Simulation summary

1. ScRhPt₂ (space group P4/mmm): TPSS density of electronic states g(E) within roughly 0.2 eV on either side of the Fermi level 0.810 states/eV per atom, avg. Fermi velocity vF 4.309 10⁵ m/s